compound	symmetry	case	theory	result
Y<sub>0.25</sub>Gd<sub>0.75</sub>TiO<sub>3</sub>	Pnma	randomly substituted solid solution	HSE06	theoretical band gap 2.1 eV
Cu2GaAlS4	I-4	(102) surface, ending in Cu2GaAlS4 over Cu2GaAlS4, from the bulk band edges	HSE06	electron affinity 3.5 eV
C	R-3m	-	HSE06	theoretical single-layer band gap 1.49 eV
Os<sub>4</sub>NdB<sub>4</sub>(1 1 0)	P4<sub>2</sub>/n	terminated by a half layer of Nd over B	r2SCAN	isotropic part of the surface stress tensor (positive for tension) 0.4 N/m